Computed values

formula & symmetry & system & theory & remark & result & experiment \\
\hline
RbCsClI & P4mm & - & r²SCAN & - & mean electron effective mass 0.39 electron masses & - \\
Cu$_2$ClI & Amm2 & - & rev-vdW-DF2 & - & formation energy -0.19 eV per atom & - \\
AlB$_3$N$_4$ & Imm2 & - & rVV10 & - & formation energy -0.91 eV per atom & - \\
TiLa$_2$Ca & P$\bar{3}$m1 & - & optB88-vdW & - & volume 33.1 Å³ per atom & - \\
GaInAsSb & Pmm2 & -1% uniaxial strain along [010] & PBE & - & longest distance from Ga to its first shell of neighbours 2.671 Å; mean transverse strain 0.241 % & - \\
Pt$_2$Co$_3$Fe & P3m1 & - & PET-OMat-S (machine-learned potential) & - & volume 12.8 Å³ per atom & - \\
TaB & Fm$\bar{3}$m & - & SevenNet-l3i5 (machine-learned potential) & without LO-TO splitting & highest zone-center phonon frequency 556 cm⁻¹ & - \\
BiHf$_6$Sb & P$\bar{6}$m2 & same cell size and shape as Sc$_6$BiSb & PBE & doubtful: the average over energy may be far from the value at the Fermi level itself, and can even change the other way & density of states within about 0.2 eV of the Fermi level 1.223 states/eV per atom & - \\
C$_5$HfN$_8$ & I$\bar{4}$ & - & PET-OMat-S (machine-learned potential) & - & lowest optical phonon at the zone centre (negative if imaginary) 137.4 cm⁻¹ & - \\
AlSn2VO8 & I-4 & - & PBE & - & density 5.760 g/cm³; mean distance to the nearest neighbour 1.845 Å; lattice constant a 4.887 Å; lattice constant c 10.70 Å; mean distance from the Sn site to its 8 nearest neighbours 2.225 Å & - \\
InYN$_2$ & P4/mmm & +2% (001) biaxial strain, out-of-plane dimension fixed & PBEsol & - & mean distance to the nearest neighbour 2.385 Å; shortest distance from N to its first shell of neighbours 2.385 Å; longest distance from N to its first shell of neighbours 2.432 Å & - \\
In4GaAs3Sb2 & Cm & -1.6% biaxial strain in the (010) plane & LDA & - & calculated band gap 0.00 eV & - \\
Si & P63/mmc & - & AM05 & - & calculated band gap 0.00 eV & Si (α): band gap 1.1 eV \\
Si$_7$C & P$\bar{4}$3m & - & r²SCAN & - & volume 17.3 Å³ per atom & - \\
AlScBi$_2$O$_6$ & P$\bar{6}$m2 & - & B3LYP & - & calculated band gap 2.80 eV & - \\
Al$_2$GaIn$_2$Sb$_5$ & Imm2 & shear strain of +3% between the [010] and [100] directions & PET-MAD-S 1.6+D3(BJ) (machine-learned potential) & - & energy relative to the unstrained cell 1.291 meV/atom; shear stress 0.457 GPa & - \\
rutile SnO$_2$ & - & +1.5% (001) biaxial strain, out-of-plane dimension fixed & PET-MAD-S 1.6 (machine-learned potential) & - & energy relative to the unstrained cell 6.728 meV/atom; mean in-plane stress, positive in tension 5.697 GPa & - \\
BiPt & Pm$\bar{3}$m & - & MACE-MPA-0 (machine-learned potential) & - & formation energy -0.04 eV per atom & - \\
MoW$_3$Se$_4$Te$_4$ & Pmm2 & uniaxially strained by -3% along [001] & PBE+D3(BJ) & - & energy relative to the unstrained cell 10.25 meV/atom; uniaxial stress, positive in tension -4.947 GPa & - \\
ordered BaCd$_{0.5}$Hg$_{0.5}$Te$_{2}$ & Pmn2$_{1}$ & - & TPSS & doubtful: it includes the strain energy of another functional's geometry & formation energy -1.04 eV per atom & - \\
β-BiI & C2/m & biaxial ε$_∥$ = +1.2%, (100) plane & LDA & - & hole mass (harmonic mean over directions) 0.186 m_e; energy relative to the unstrained cell 1.301 meV/atom; mean in-plane stress, positive in tension 0.436 GPa & - \\
Zn$_2$SeTe & P3m1 & - & LDA (VWN) & - & hole mass (harmonic mean over directions) 0.175 m_e & - \\
HgCdTe$_2$ & R3m & uniaxially strained by +1.5% along [0001] & PBEsol & - & volume 34.4 Å³ per atom & - \\
WSeS & Cm & biaxial ε$_∥$ = +2%, (001) plane & PBE+D3(BJ) & - & volume 19.3 Å³ per atom & - \\